Formula, Space group, System, Theory, Remark, Result
monoclinic TaW4N5, "Cm, #8", "O_i⁰, 30-atom host supercell, chemical potentials taken from the elemental phases", MS0, doubtful: it includes the strain energy of another functional's geometry, energy of formation 3.4 eV
MnIr2Al4, -, "film, in (0001) orientation,, ca. 13 Å thick, in the ordered crystal's own setting, outermost Al sites occupied by Ga", DFT-HSE06, doubtful, work function φ 4.3 eV
rhombohedral Pd3AuSn6, "R-3m, #166", "(11-20) surface plane, 6.6 Å thick", DFT-HSE06, -, computed electronic band gap 0.0 eV
Y2HfN3, I4/mmm, "neutral Hf-on-Y antisite, 30-atom cell, from the pure elements", PET-OMAD-S (machine-learned potential), -, energy of formation -0.2 eV